DFT results

bare monoclinic ZrO2(-111), Ga atom (bonded to 3 C, and to O of the surface) of intact adsorbed GaMe3, coverage 0.75 per nm² by HSE06 ΔSCF on r2SCAN+rVV10 geometries (remark: not checked against measurements) → core-level Ga 2p3/2 binding-energy shift (relative to Ga bonded to 3 C in gaseous GaMe3) -1.59 eV
reaction Ru(cod)(CO)3* → Ru(cod)(CO)2* + CO* on Ru(0001) precovered with 7.5 O per nm², 1.59 nm² cell, cod: 1,5-cyclooctadiene by r2SCAN+rVV10//rev-vdW-DF2 (remark: the same calculation in rev-vdW-DF2 missed its lab check on clean surfaces' barriers; the barrier may be far too high, as the path may not begin at the reactant's lowest pose) → energy of the transition state relative to the gas-phase reactant -3.03 eV
chlorine substituting for oxygen in amorphous gallium zinc oxide with Ga:Zn = 1:1, relative to half a molecule each of Cl$_{2}$ and O$_{2}$, electron chemical potential at the CBM, O site with original nearest neighbours Ga at 1.85, 1.89 Å and Zn at 1.97 Å by HSE06 (relaxed in HSE06) (remark: a learned potential made the glass; not checked against measurements; one site in one model; includes a lasting rearrangement of the glass) → formation energy (charge -1) 2.94 eV
a shorted capacitor of wurtzite AlN (0001) between Pt(111) electrodes, 8 cation planes thick, fcc Pt strained to fit the film, abrupt single-domain model, with 1/3 H added for each outermost cation at its top interface, polarized away from the top interface, planes counted from the interface that the polarization points away from by r2SCAN+rVV10 (remark: not checked against measurements; an electrode reconstructed) → out-of-plane polar cation-anion offset in cation plane 1 0.52 Å, out-of-plane polar cation-anion offset in cation plane 2 0.59 Å, out-of-plane polar cation-anion offset in cation plane 3 0.59 Å, out-of-plane polar cation-anion offset in cation plane 4 0.59 Å, out-of-plane polar cation-anion offset in cation plane 5 0.59 Å, out-of-plane polar cation-anion offset in cation plane 6 0.59 Å